| compound | symmetry | theory | formation energy [eV/atom] |
|---|---|---|---|
| Au2RuBr6 | No. 148 | rev-vdW-DF2 | -0.32 |